With GGA-PBEsol, we obtain for a freestanding sheet of Cu2Sb2Se5 a density of states within about 0.4 eV of the Fermi level of 0.511 states/eV per atom. With HSEsol, we obtain for Au3Ag5In4 (space group No. 156) a density of states within about 0.4 eV of the Fermi level of 0.253 states/eV per atom. Calculations on a neutral B vacancy (site 3 of 3) in Ta3W3B4 (space group C2) (30-atom cell) with SOGGA11 yield a density of states within about 0.4 eV of the Fermi level of 0.313 states/eV per atom. Calculations on ZrFeCo4 (space group F-43m) with GGA-PBEsol (remark: doubtful: the average over energy may be far from the value at the Fermi level itself, and can even change the other way) yield a density of states within about 0.4 eV of the Fermi level of 1.212 states/eV per atom and a spin polarisation near the Fermi level of -61.64 %. Calculations on a neutral Ir monovacancy in IrNiCu2Al4 (space group No. 35) (32-atom simulation cell, with respect to the elemental phases) with HSE (remark: doubtful: it includes the strain energy of another functional's geometry) yield a formation energy of 3.4 eV. Calculations on an I-for-Cl substitution (3-fold site) in Na2Mn3Cl8 (space group No. 166) (1-in-16 replacement) with mBJ yield a net spin moment of the cell of 30 μB and a largest spin moment on one atom of 4.480 μB. With r²SCAN, we obtain for the (11-20) surface of CdZn3S4 (space group R3m) (5.8 Å film) an electron affinity of 3.5 eV. Calculations on a neutral Pd monovacancy in PtPdSi (space group No. 62) (24-atom supercell) with r²SCAN yield a mean outward shift of the defect site's first shell of neighbours of -0.019 Å and a largest shift of a host atom of 0.099 Å. With GGA-PBEsol, we obtain for FeCo3Ni8 (space group No. 162) (remark: without LO-TO splitting) a highest zone-center phonon of 305 cm⁻¹. With GGA-PBEsol, we obtain for a slab model of the (110) surface of ErPd2Sn (with a thickness of about 9 Å) a lattice constant a of 4.719 Å, a lattice constant b of 6.674 Å, a mean distance to the nearest neighbour of 2.771 Å and a height between the outermost atoms of 7.871 Å. With GGA-PBEsol, we obtain for Ba12Sr10CaMg (space group No. 12) (remark: doubtful: it relaxed to a cell whose proportions differ from the given one's by over 8%) a volume of 53 Å³ per atom. Calculations on an As-for-Se substitution (site 5 of 6) in Cd2Zn2Se3Te (space group No. 6) (1-in-12 replacement) with GGA-PBEsol (remark: doubtful) yield a net spin moment of the cell of 0.333 μB and a largest spin moment on one atom of 0.093 μB.